{"formula": "N1 O2 Pa1 Ra1", "sg": "P4/mmm", "xc": "r²SCAN shifted to the HSE06 gap with spin–orbit coupling", "n(0)": 2.22, "ion-clamped dielectric constant": 4.94, "index of refraction at 589 nm": 2.29, "birefringence Δn at long wavelengths": 0.270, "Δn at 589 nm": 0.307, "Abbe number": 24}
{"formula": "N1 Ni2 Rh1 Zn1", "sg": "P4/mmm", "xc": "r2SCAN meta-GGA", "density of electronic states at ε_F [per eV per atom]": 0.76}
{"formula": "DyIrF7", "sg": "P21", "xc": "r2SCAN meta-GGA", "net non-4f magnetic moment [μB per formula unit]": 1, "magnetic polarization J with 4f moments omitted [T]": 0.091}
{"formula": "In2 Mg5", "sg": "Ibam", "xc": "r2SCAN meta-GGA", "(ρλ)_max (worst transport axis) [×10⁻¹⁶ Ω m²]": 17.7}
{"formula": "Bi1 Hf1 O6 Ta1", "sg": "P-31c", "xc": "r2SCAN meta-GGA", "m_h* (ab plane) [m_e]": 0.58, "m_h* along c [m_e]": 0.61}
{"formula": "P2 Sc6 Se3 Zn1", "sg": "C2/m", "xc": "r2SCAN meta-GGA", "remark": "metallic, and in good metals electrons carry most of the heat", "K/G": 1.75, "longitudinal sound velocity v_L [km s⁻¹]": 5.89, "v_t [km s⁻¹]": 3.36, "v_m [km s⁻¹]": 3.73, "Θ_D [K]": 410, "κ_min [W m⁻¹ K⁻¹]": 0.96}
{"formula": "Mo1 Nb3 O24 P6", "sg": "R3", "xc": "r²SCAN+U", "m_e* (DOS) [m_e]": 8.0, "effective density of states at the conduction band edge at room temperature [cm^-3]": 5.7e+20, "energy separation to the next conduction band of the same spin [eV]": 0.00, "ΔE from CBM to opposite-spin CBM [eV]": 0.02, "density-of-states mass m_d* for holes [m_e]": 19, "effective valence band density of states (300 K) [cm^-3]": 2e+21}
{"formula": "Cu1 Mg1 P1", "sg": "P-62m", "xc": "r2SCAN meta-GGA", "3d-projected electron count per Cu site in the occupied bands": 9.8, "occupied Cu 3d band center relative to the Fermi level [eV]": -4.00, "3p-projected electron count per P site in the occupied bands": 4.8, "occupied P 3p band center relative to the Fermi level [eV]": -4.56}
{"formula": "ZrTi3Mn2", "sg": "P4/mmm", "xc": "r2SCAN meta-GGA", "C_abs/V of a small sphere in water (400–700 nm) [μm²/μm³]": 11, "C_abs/V of a small sphere in water (700–1350 nm) [μm²/μm³]": 4.6}
{"formula": "Pd4 Si1 Y1", "sg": "Cmmm", "xc": "r2SCAN meta-GGA", "average net Bader charge per Y atom [e]": 1.86, "average net Bader charge per Pd atom [e]": -0.57, "average net Bader charge per Si atom [e]": 0.43}
{"formula": "thortveitite-type Sc2Ge2O7", "xc": "r²SCAN with spin–orbit coupling", "spin splitting ΔE_VB [meV]": 0.00, "coefficient α of the SOC-induced valence-band spin splitting [eV Å]": 0.00, "conduction band spin-splitting energy [meV]": 0.00, "conduction-band spin-splitting coefficient α [eV Å]": 0.00}
{"formula": "full-Heusler Co2FeSn", "xc": "HSE06 hybrid DFT", "theoretical bandgap [eV]": 0.0}